Relaxed structures from a DFT study of Si on As's site at the Ga core of the Lomer edge dislocation in GaAs (F-43m)

They can include metastable forms and reference structures, such as a clean host or a free molecule. Learned potentials proposed many of the starting structures, and made any amorphous part.

The defect in the dipole's cell (As279Ga280Si, charge +1), relaxed in r2SCAN:
560
Lattice="19.9079 -20.1493 -2.0116 19.9108 20.1493 1.9971 0 0 16.0337" pbc="T T T"
Ga 19.952 -18.011 -0.011
As 22.047 -16.578 -0.018
As 18.071 -16.517 -0.012
Ga 20.44 -12.254 -0.012
Ga 24.432 -12.286 -0.012
Ga 16.541 -12.14 -0.007
Ga 12.625 -11.978 -0.003
As 26.509 -10.884 -0.011
As 18.529 -10.756 -0.01
As 22.451 -10.816 -0.012
As 10.605 -10.673 -0.001
As 14.629 -10.673 -0.007
Ga 8.631 -6.692 0.007
Ga 12.596 -6.667 -0.002
Ga 16.495 -6.562 -0.007
Ga 20.365 -6.477 -0.009
Ga 24.375 -6.469 -0.01
Ga 28.465 -6.377 -0.011
Ga 32.582 -6.376 -0.012
As 10.594 -5.355 0.005
As 6.718 -5.225 0.012
As 14.499 -5.217 -0.006
As 18.351 -5.036 -0.007
As 22.314 -5.028 -0.008
As 26.353 -4.975 -0.01
As 34.696 -4.973 -0.012
As 30.523 -4.854 -0.01
Ga 9.396 -1.221 0.008
Ga 11.833 -1.234 0.004
Ga 5.604 -0.862 -0.04
Ga 15.677 -0.817 -0.003
Ga 1.56 -0.745 -0.006
Ga 19.689 -0.742 -0.005
Ga 23.724 -0.699 -0.007
Ga 37.326 -0.7 -0.014
Ga 27.815 -0.622 -0.009
Ga 33.23 -0.622 -0.012
As 19.552 -19.405 1.996
Ga 18.29 -15.099 1.994
Ga 22.262 -15.149 1.99
As 20.328 -13.68 1.99
As 24.346 -13.742 1.991
As 16.472 -13.519 1.996
Ga 18.529 -9.362 1.995
Ga 22.453 -9.369 1.993
Ga 26.498 -9.393 1.993
Ga 30.524 -9.399 1.993
Ga 10.611 -9.333 2.004
Ga 14.623 -9.328 1.998
As 8.594 -8.022 2.013
As 12.613 -8.01 2
As 16.575 -7.932 1.997
As 20.468 -7.901 1.995
As 24.461 -7.93 1.994
As 28.509 -7.875 1.993
Ga 10.609 -4.023 2.012
Ga 6.839 -3.854 2.013
Ga 14.388 -3.856 2
Ga 18.16 -3.624 1.998
Ga 22.128 -3.596 1.996
Ga 26.218 -3.52 1.995
Ga 34.829 -3.519 1.993
Ga 30.522 -3.361 1.994
As 8.784 -2.501 2.003
As 12.434 -2.513 2.009
As 5.12 -2.191 2.006
As 16.111 -2.209 2
As 20.046 -2.147 1.998
As 24.055 -2.118 1.997
As 36.993 -2.116 1.991
As 28.22 -2.023 1.995
As 32.826 -2.023 1.993
Ga 8.21 1.923 2.006
Ga 13.048 1.915 2.003
Ga 4.068 2.087 1.998
Ga 17.177 2.101 1.999
Ga 21.187 2.145 1.998
Ga 25.124 2.204 1.998
Ga 35.92 2.204 1.99
Ga 28.788 2.681 1.995
Ga 32.255 2.68 1.994
As 10.625 3.118 2.005
As 6.247 3.463 1.998
As 14.99 3.47 2
As 19.094 3.585 1.999
As 23.064 3.636 1.999
As 26.765 3.932 1.997
As 34.278 3.932 1.992
As 30.522 4.278 1.995
Ga 8.6 7.721 2
Ga 12.633 7.724 2.001
Ga 16.707 7.868 2
Ga 20.697 7.9 1.999
Ga 24.586 8.004 1.999
Ga 28.501 8.168 1.997
As 10.615 9.246 2
As 14.63 9.27 2
As 18.685 9.339 2
As 22.604 9.397 1.999
As 26.494 9.468 1.999
Ga 24.627 13.585 2.004
Ga 16.768 13.685 1.999
Ga 20.781 13.68 1.999
As 18.83 15.128 1.997
As 22.785 15.131 1.983
Ga 19.948 -18.004 4.001
As 22.042 -16.568 3.996
As 18.069 -16.512 3.999
Ga 20.441 -12.255 3.996
Ga 24.432 -12.286 3.997
Ga 16.542 -12.142 4.001
Ga 12.627 -11.978 4.006
As 26.509 -10.884 3.997
As 18.53 -10.758 3.998
As 22.452 -10.816 3.997
As 10.608 -10.673 4.009
As 14.632 -10.676 4.002
Ga 8.625 -6.673 4.013
Ga 12.596 -6.67 4.006
Ga 16.497 -6.562 4.001
Ga 20.367 -6.477 4
Ga 24.375 -6.469 3.999
Ga 28.465 -6.378 3.998
Ga 32.58 -6.376 3.997
As 10.607 -5.361 4.008
As 6.72 -5.22 4.012
As 14.501 -5.222 4.003
As 18.354 -5.037 4.002
As 22.316 -5.028 4
As 26.353 -4.975 3.999
As 34.691 -4.973 3.997
As 30.522 -4.854 3.998
Ga 9.399 -1.229 4.01
Ga 11.833 -1.228 4.011
Ga 5.556 -0.821 4.013
Ga 15.679 -0.818 4.005
Ga 1.54 -0.743 4.007
Ga 19.69 -0.742 4.003
Ga 23.725 -0.699 4.001
Ga 37.32 -0.698 3.996
Ga 27.815 -0.622 4
Ga 33.228 -0.621 3.997
As 7.749 0.537 4.004
As 13.483 0.534 4.007
As 3.676 0.695 4.005
As 17.554 0.698 4.003
As 21.583 0.745 4.002
As 25.619 0.817 4.002
As 35.425 0.819 3.995
As 29.278 1.344 4
As 31.765 1.344 3.999
Ga 10.621 4.644 4.007
Ga 6.407 4.91 4.003
Ga 14.829 4.914 4.005
Ga 18.88 5.009 4.003
Ga 22.845 5.051 4.003
Ga 26.673 5.304 4.001
Ga 34.368 5.305 3.997
Ga 30.521 5.577 3.999
As 8.582 6.216 4.005
As 12.653 6.22 4.006
As 16.793 6.414 4.004
As 20.81 6.477 4.004
As 24.659 6.629 4.003
As 28.51 6.836 4.001
As 32.53 6.838 3.998
Ga 14.641 10.76 4.004
Ga 18.685 10.784 4.004
Ga 22.602 10.789 4.005
Ga 26.501 10.811 4.005
As 16.678 12.224 4.003
As 24.556 12.217 4.006
As 12.629 12.277 4.004
As 20.667 12.254 4.002
Ga 22.993 16.526 3.999
Ga 19.016 16.557 4.002
As 21.1 18.005 3.999
As 19.551 -19.404 6.005
Ga 18.289 -15.098 6.006
Ga 22.261 -15.146 6.003
As 20.327 -13.678 6.003
As 24.346 -13.74 6.001
As 16.471 -13.518 6.008
Ga 18.531 -9.363 6.003
Ga 22.454 -9.369 6.002
Ga 26.498 -9.394 6.002
Ga 30.523 -9.399 6.002
Ga 10.61 -9.329 6.012
Ga 14.624 -9.33 6.007
As 8.596 -8.017 6.014
As 12.618 -8.013 6.008
As 16.576 -7.934 6.004
As 20.469 -7.902 6.004
As 24.461 -7.93 6.003
As 28.509 -7.875 6.002
Ga 10.614 -4.024 6.01
Ga 6.841 -3.856 6.015
Ga 14.388 -3.858 6.006
Ga 18.16 -3.625 6.006
Ga 22.128 -3.597 6.005
Ga 26.217 -3.52 6.003
Ga 34.827 -3.519 6.001
Ga 30.521 -3.361 6.002
As 8.788 -2.507 6.009
As 12.438 -2.512 6.012
As 5.116 -2.208 6.013
As 16.111 -2.211 6.008
As 20.047 -2.148 6.007
As 24.055 -2.118 6.005
As 36.989 -2.115 6
As 28.219 -2.023 6.004
As 32.824 -2.023 6.001
Ga 8.192 1.914 6.01
Ga 13.048 1.917 6.01
Ga 4.058 2.1 6.01
Ga 17.177 2.101 6.007
Ga 21.187 2.145 6.007
Ga 25.125 2.204 6.006
Ga 35.918 2.206 5.999
Ga 28.788 2.681 6.004
Ga 32.255 2.681 6.003
As 10.618 3.114 6.009
As 6.243 3.467 6.007
As 14.991 3.47 6.009
As 19.095 3.585 6.008
As 23.064 3.636 6.007
As 26.765 3.932 6.005
As 34.277 3.935 6.002
As 30.522 4.279 6.004
Ga 8.6 7.722 6.009
Ga 12.634 7.726 6.009
Ga 16.707 7.868 6.008
Ga 20.696 7.899 6.008
Ga 24.587 8.005 6.008
Ga 28.503 8.169 6.006
As 10.615 9.247 6.009
As 14.63 9.271 6.008
As 18.685 9.338 6.008
As 22.604 9.396 6.008
As 26.495 9.468 6.009
Ga 24.635 13.588 6.009
Ga 16.763 13.683 6.008
Ga 20.769 13.675 6.007
As 18.822 15.126 6.006
As 22.781 15.117 6.006
Ga 19.95 -18.008 8.012
As 22.045 -16.573 8.008
As 18.071 -16.514 8.01
Ga 20.44 -12.253 8.007
Ga 24.432 -12.286 8.007
Ga 16.541 -12.14 8.012
Ga 12.625 -11.976 8.016
As 26.509 -10.884 8.006
As 18.529 -10.756 8.009
As 22.451 -10.815 8.006
As 10.606 -10.671 8.016
As 14.63 -10.674 8.013
Ga 8.624 -6.672 8.016
Ga 12.596 -6.669 8.011
Ga 16.498 -6.563 8.008
Ga 20.367 -6.477 8.008
Ga 24.375 -6.469 8.007
Ga 28.465 -6.378 8.006
Ga 32.579 -6.376 8.006
As 10.606 -5.36 8.011
As 6.718 -5.219 8.018
As 14.502 -5.222 8.01
As 18.354 -5.038 8.01
As 22.315 -5.028 8.009
As 26.353 -4.975 8.007
As 34.691 -4.973 8.006
As 30.522 -4.854 8.006
Ga 9.399 -1.228 8.01
Ga 11.832 -1.228 8.012
Ga 5.553 -0.82 8.013
Ga 15.678 -0.818 8.011
Ga 1.539 -0.742 8.018
Ga 19.69 -0.742 8.011
Ga 23.724 -0.699 8.009
Ga 37.319 -0.698 8.005
Ga 27.815 -0.622 8.008
Ga 33.228 -0.621 8.006
As 7.748 0.537 8.013
As 13.482 0.534 8.013
As 3.675 0.697 8.011
As 17.553 0.697 8.011
As 21.583 0.745 8.011
As 25.619 0.817 8.01
As 35.425 0.819 8.004
As 29.278 1.344 8.008
As 31.765 1.345 8.007
Ga 10.621 4.644 8.011
Ga 6.407 4.911 8.013
Ga 14.828 4.914 8.013
Ga 18.88 5.008 8.012
Ga 22.844 5.051 8.012
Ga 26.674 5.304 8.01
Ga 34.368 5.306 8.007
Ga 30.521 5.577 8.008
As 8.582 6.217 8.012
As 12.652 6.221 8.012
As 16.792 6.414 8.013
As 20.809 6.476 8.012
As 24.659 6.628 8.011
As 28.511 6.837 8.01
As 32.53 6.839 8.008
Ga 14.64 10.76 8.013
Ga 18.683 10.783 8.013
Ga 22.603 10.79 8.012
Ga 26.504 10.815 8.012
As 16.676 12.224 8.013
As 24.556 12.219 8.012
As 12.628 12.277 8.013
As 20.666 12.253 8.011
Ga 22.978 16.527 8.011
Ga 19.009 16.555 8.012
As 21.09 18.005 8.01
As 19.559 -19.41 10.016
Ga 18.289 -15.097 10.014
Ga 22.262 -15.149 10.011
As 20.328 -13.679 10.012
As 24.347 -13.742 10.01
As 16.471 -13.518 10.016
Ga 18.529 -9.361 10.013
Ga 22.453 -9.368 10.011
Ga 26.498 -9.393 10.011
Ga 30.523 -9.399 10.01
Ga 10.609 -9.331 10.021
Ga 14.622 -9.327 10.018
As 8.59 -8.019 10.016
As 12.611 -8.008 10.017
As 16.574 -7.931 10.014
As 20.467 -7.901 10.013
As 24.46 -7.93 10.011
As 28.508 -7.875 10.011
Ga 10.61 -4.022 10.008
Ga 6.837 -3.851 10.019
Ga 14.387 -3.858 10.012
Ga 18.159 -3.624 10.013
Ga 22.127 -3.596 10.013
Ga 26.217 -3.52 10.011
Ga 34.829 -3.519 10.01
Ga 30.522 -3.361 10.01
As 8.783 -2.501 10.015
As 12.436 -2.512 10.015
As 5.118 -2.19 10.019
As 16.11 -2.21 10.015
As 20.046 -2.148 10.015
As 24.055 -2.118 10.014
As 36.992 -2.116 10.009
As 28.219 -2.023 10.012
As 32.826 -2.023 10.01
Ga 8.207 1.924 10.012
Ga 13.048 1.916 10.016
Ga 4.064 2.092 10.019
Ga 17.176 2.101 10.015
Ga 21.187 2.145 10.015
Ga 25.124 2.204 10.015
Ga 35.92 2.205 10.009
Ga 28.788 2.681 10.012
Ga 32.255 2.681 10.012
As 10.624 3.119 10.013
As 6.246 3.466 10.015
As 14.99 3.47 10.018
As 19.094 3.585 10.016
As 23.064 3.636 10.016
As 26.765 3.932 10.014
As 34.278 3.933 10.011
As 30.522 4.278 10.012
Ga 8.6 7.721 10.018
Ga 12.633 7.725 10.017
Ga 16.707 7.868 10.017
Ga 20.696 7.899 10.016
Ga 24.587 8.005 10.015
Ga 28.502 8.17 10.014
As 10.615 9.246 10.017
As 14.629 9.27 10.017
As 18.685 9.338 10.017
As 22.604 9.396 10.015
As 26.494 9.469 10.014
Ga 24.634 13.589 10.015
Ga 16.762 13.683 10.017
Ga 20.768 13.675 10.017
As 18.821 15.126 10.016
As 22.78 15.117 10.017
Ga 19.951 -18.008 12.017
As 22.049 -16.579 12.013
As 18.071 -16.515 12.016
Ga 20.44 -12.253 12.015
Ga 24.432 -12.286 12.014
Ga 16.541 -12.139 12.02
Ga 12.624 -11.977 12.023
As 26.509 -10.885 12.014
As 18.528 -10.756 12.017
As 22.451 -10.816 12.014
As 10.604 -10.672 12.024
As 14.628 -10.673 12.021
Ga 8.626 -6.688 12.024
Ga 12.595 -6.666 12.022
Ga 16.494 -6.562 12.017
Ga 20.364 -6.476 12.017
Ga 24.374 -6.469 12.016
Ga 28.465 -6.378 12.015
Ga 32.581 -6.376 12.014
As 10.59 -5.353 12.015
As 6.712 -5.22 12.02
As 14.498 -5.217 12.019
As 18.35 -5.036 12.018
As 22.314 -5.027 12.017
As 26.353 -4.975 12.016
As 34.695 -4.973 12.014
As 30.523 -4.854 12.014
Ga 9.395 -1.219 12.01
Ga 11.83 -1.233 12.017
Ga 15.675 -0.817 12.017
Ga 1.557 -0.743 12.031
Ga 19.688 -0.742 12.019
Ga 23.724 -0.699 12.018
Ga 37.325 -0.699 12.014
Ga 27.815 -0.622 12.017
Ga 33.23 -0.621 12.014
As 13.478 0.533 12.023
As 7.751 0.556 12.01
As 3.695 0.68 12.017
As 17.552 0.697 12.02
As 21.582 0.744 12.019
As 25.619 0.816 12.019
As 35.429 0.817 12.013
As 29.279 1.343 12.016
As 31.766 1.344 12.016
Ga 10.62 4.643 12.02
Ga 6.407 4.907 12.022
Ga 14.828 4.914 12.021
Ga 18.88 5.009 12.02
Ga 22.844 5.051 12.02
Ga 26.673 5.304 12.018
Ga 34.367 5.306 12.015
Ga 30.52 5.577 12.017
As 8.582 6.215 12.021
As 12.652 6.22 12.021
As 16.792 6.414 12.021
As 20.809 6.477 12.02
As 24.659 6.629 12.019
As 28.51 6.836 12.018
As 32.529 6.839 12.016
Ga 14.64 10.759 12.022
Ga 18.683 10.784 12.021
Ga 22.601 10.789 12.019
Ga 26.499 10.811 12.019
As 16.677 12.224 12.021
As 24.554 12.217 12.017
As 12.628 12.277 12.022
As 20.666 12.253 12.021
Ga 22.99 16.527 12.024
Ga 19.015 16.557 12.021
As 21.098 18.005 12.02
Ga 5.593 -0.856 12.068
As 19.56 -19.412 14.018
Ga 18.289 -15.098 14.02
Ga 22.262 -15.15 14.016
As 20.328 -13.68 14.017
As 24.347 -13.743 14.017
As 16.471 -13.518 14.023
Ga 18.528 -9.361 14.021
Ga 22.452 -9.368 14.019
Ga 26.498 -9.394 14.019
Ga 30.523 -9.399 14.018
Ga 10.608 -9.333 14.029
Ga 14.622 -9.326 14.025
As 8.588 -8.019 14.03
As 12.607 -8.006 14.026
As 16.573 -7.93 14.022
As 20.467 -7.901 14.021
As 24.46 -7.93 14.019
As 28.509 -7.875 14.019
Ga 10.605 -4.049 14.028
Ga 6.869 -3.901 14.038
Ga 14.376 -3.857 14.023
Ga 18.151 -3.624 14.023
Ga 22.124 -3.596 14.022
Ga 26.217 -3.52 14.02
Ga 34.838 -3.519 14.018
Ga 30.524 -3.362 14.019
As 8.777 -2.479 14.025
As 12.417 -2.515 14.028
Si 5.203 -2.173 14.027
As 16.1 -2.208 14.024
As 20.04 -2.147 14.024
As 24.053 -2.118 14.022
As 37.009 -2.119 14.017
As 28.22 -2.024 14.021
As 32.831 -2.024 14.018
Ga 8.206 1.917 14.025
Ga 13.046 1.917 14.026
Ga 4.066 2.079 14.025
Ga 17.176 2.101 14.024
Ga 21.187 2.145 14.023
Ga 25.124 2.204 14.023
Ga 35.92 2.205 14.016
Ga 28.788 2.68 14.021
Ga 32.255 2.68 14.02
As 10.623 3.118 14.026
As 6.245 3.461 14.023
As 14.989 3.47 14.026
As 19.094 3.585 14.024
As 23.064 3.636 14.024
As 26.765 3.932 14.022
As 34.278 3.933 14.018
As 30.522 4.278 14.02
Ga 8.6 7.721 14.026
Ga 12.633 7.724 14.026
Ga 16.707 7.868 14.025
Ga 20.696 7.899 14.024
Ga 24.586 8.004 14.023
Ga 28.501 8.169 14.023
As 10.615 9.246 14.026
As 14.629 9.269 14.026
As 18.685 9.338 14.025
As 22.603 9.397 14.023
As 26.493 9.469 14.023
Ga 24.625 13.586 14.021
Ga 16.767 13.684 14.025
Ga 20.778 13.678 14.024
As 18.828 15.127 14.025
As 22.782 15.13 14.039
As 13.48 0.533 16.031
As 7.753 0.555 16.038
As 3.7 0.673 16.028
As 17.553 0.698 16.028
As 21.583 0.745 16.027
As 25.619 0.816 16.027
As 35.429 0.816 16.019
As 29.279 1.343 16.025
As 31.766 1.343 16.024
Ga 10.62 4.643 16.031
Ga 6.407 4.907 16.028
Ga 14.828 4.914 16.03
Ga 18.88 5.009 16.029
Ga 22.844 5.051 16.028
Ga 26.673 5.303 16.026
Ga 34.368 5.305 16.022
Ga 30.52 5.576 16.025
As 8.582 6.215 16.03
As 12.652 6.22 16.03
As 16.792 6.414 16.03
As 20.809 6.477 16.029
As 24.659 6.629 16.027
As 28.51 6.836 16.026
As 32.529 6.838 16.024
Ga 14.641 10.76 16.03
Ga 18.686 10.785 16.029
Ga 22.602 10.789 16.028
Ga 26.496 10.81 16.028
As 16.678 12.224 16.029
As 24.553 12.221 16.028
As 12.629 12.277 16.03
As 20.668 12.255 16.028
Ga 19.042 16.559 16.027
Ga 23.118 16.565 16.027
As 21.146 17.989 16.026
